compound	symmetry	case	theory	defect formation energy [eV]
monoclinic TaZrS4	P2/m	neutral missing Ta atom, 24-atom supercell, referenced to the pure elements	PBE+D3(BJ)	4.75